YScPdCu [Amm2] by DFT (r2SCAN) => density of electronic states g(E) within roughly 0.2 eV on either side of the Fermi level 0.676 states/eV per atom, average band velocity magnitude at EF 3.818 10⁵ m/s, orientationally averaged unscreened plasma frequency 3.786 eV, directionally averaged resistivity–mean free path product 15.61 10⁻¹⁶ Ω m²
C5Ge2Si3 [R3m] by DFT (PBEsol) => density of electronic states g(E) within roughly 0.2 eV on either side of the Fermi level 0.232 states/eV per atom
Os2B3 [P63/mmc] by hybrid DFT (HSE06) => density of electronic states g(E) within roughly 0.2 eV on either side of the Fermi level 0.123 states/eV per atom
Y2ScZrP4 [P2/m] by hybrid DFT (HSE06) => density of electronic states g(E) within roughly 0.2 eV on either side of the Fermi level 0.191 states/eV per atom
Pb4SbBiO [I4mm, #107] by hybrid DFT (HSE06) => density of electronic states g(E) within roughly 0.2 eV on either side of the Fermi level 0.153 states/eV per atom
CaAlGa3 [I-4m2, #119] by DFT (LDA) => density of electronic states g(E) within roughly 0.2 eV on either side of the Fermi level 0.261 states/eV per atom
HfTiSe4 [P2/m], +1% biaxial strain in the (100) plane by optB88-vdW => density of electronic states g(E) within roughly 0.2 eV on either side of the Fermi level 0.150 states/eV per atom, energy relative to the unstrained structure 1.844 meV per atom, average of the two in-plane principal stresses (tension taken as positive) 1.252 GPa
MoNbAl6 [Cmmm, #65] by DFT (PBEsol) => density of electronic states g(E) within roughly 0.2 eV on either side of the Fermi level 0.399 states/eV per atom